Computed values

At the hybrid DFT (HSE06) level, Al3 Hf1 Ir3 Mg3 Ti2 (space group Imm2, #44) (remark: doubtful: it includes the strain energy of another functional's geometry) shows an energy relative to the composition-weighted average of MgTiIrAl and MgHfIrAl in their F-43m forms of 3.038 meV per atom.